Q: What does PBEsol give for a neutral Sc vacancy (site 3 of 3) in Sc6InN7 (C2/m) (42-atom cell)?
A: The calculated widest gap near the Fermi level is 0.751 eV and the calculated gap between filled and empty levels is 0.000 eV.

Task: estimate the SevenNet-0 (machine-learned potential) result for Ba2 O6 Ti1 Zr1 (Fm$\bar{3}$m).
Answer: formation energy -3.20 eV/atom

In experiments on bulk SiC (beta, F-43m), the band gap is 2.4 eV.
Task: estimate the LDA result for a (110)-oriented surface of 3C-carborundum (F$\bar{4}$3m) (4.6-Å-thick slab passivated with hydrogen).
Answer: calculated band gap 2.55 eV

Task: estimate the PBEsol result for a neutral vacancy on the In sublattice in Zr$_2$InC MAX phase (supercell of 32 atoms).
Answer: density of states within about 0.4 eV of the Fermi level 0.423 states/eV per atom